crystal & case & theory & remark & areal density of contacts between zirconium in the film and molybdenum in the electrode [per nm²] & shortest contact distance between film Zr and electrode Mo atoms [Å] & average Zr–Mo contact length (Zr in the film, Mo in the electrode) [Å] \\
\hline
shorted FeCAP made of (001)-oriented Pca21 Hf$_{0.5}$Zr$_{0.5}$O$_{2}$ and Mo(110) electrodes & 8 cation planes thick, ordered alloy, bcc Mo strained to fit the film, single domain, polarization counted from cubic fluorite, with In in place of all the outermost cations and 1/2 O removed for each outermost cation at its top interface, polarized away from the top interface, at the interface that the polarization points toward & r2SCAN+rVV10 & not checked against measurements; an interface reacted; the film reconstructed here & 13.9 & 2.84 & 3.25 \\
a shorted capacitor of polar (Pca21) ZrO2 (001) between Mo(110) electrodes & 8 cation planes thick, bcc Mo strained to fit the film, abrupt single-domain model, polarization counted from cubic fluorite, with 1/2 O added and 1/2 H added for each outermost cation at its top interface, polarized toward the top interface, at the interface that the polarization points toward & r2SCAN+rVV10 & not checked against measurements & 25.0 & 2.94 & 3.33 \\